## a-Si3N4 surface bearing 4.3 NH2 groups and 4.3 NH groups per nm², reaction N-H* + Si(nPr)(OMe)3 → N-Si(nPr)(OMe)2* + MeOH (Si(nPr)(OMe)3 = trimethoxy(propyl)silane), 1.16 nm² cell
HSE06-D3(BJ)//r2SCAN+rVV10 results
remark: r2SCAN+rVV10 missed its lab check on barriers; its edge-sharing tetrahedra may be unusually reactive; one patch of a glass that a learned potential made; the slab has a lower form
energy barrier with respect to the adsorbed state: 1.37 eV
ΔE‡ relative to the separated reactants: 0.40 eV

## atomic H adsorbed on fluorinated α-Al2O3(0001), with 5.1 terminal F and 5.1 bridging F per nm², coverage 0.73 per nm²
r2SCAN+rVV10 results
shortest nonbonded H···Al distance between adsorbate H and surface Al: 2.27 Å